DFT results

| compound | space group | case | observed | theory | result |
|---|---|---|---|---|---|
| Ga2Ge2O7 | C2/m | on the lattice of Sc2Ge2O7 | - | WC | calculated direct gap Eg,dir 1.651 eV |
| BKS4Si | #82 | - | - | HSE06 | calculated direct gap Eg,dir 4.685 eV |
| ordered CsNa0.5Li0.5Te0.25Se0.75 | #42 | at a pressure of 1.5 GPa | - | r2SCAN | calculated direct gap Eg,dir 2.850 eV |
| Li4Sb2Sr | #166 | under +1.5% shear between [1-100] and [0001] | - | HSE06 | calculated direct gap Eg,dir 2.054 eV; elastic strain energy 0.330 meV/atom; σ_shear 0.305 GPa |
| AsB5N3P | #44 | biaxially strained by +4.5% in the (100) plane | - | r2SCAN | calculated direct gap Eg,dir 0.395 eV |
| strontium indium oxide (SrIn2O4) | #62 | biaxially strained by -2% in the (010) plane | unstrained SrIn2O4 (tunnel structure, Pnma): band gap = 3.6 eV | MGGAC | calculated direct gap Eg,dir 3.082 eV |
| Ag2CdCl6Sr | #146 | - | - | GW (G0W0@r2SCAN) | calculated direct gap Eg,dir 4.380 eV |
| LaYMo2N6 | Amm2 | -2.25% biaxial strain in the (010) plane | - | HISS | calculated direct gap Eg,dir 2.065 eV |